First-principles data

Calculations on hexagonal Zr3Fe4Sb2 [P-62m] with PBEsol (remark: doubtful: the average over energy may be far from the value at the Fermi level itself, and can even change the other way) yield a DOS near E_F (about ±0.2 eV) of 0.820 states/eV per atom.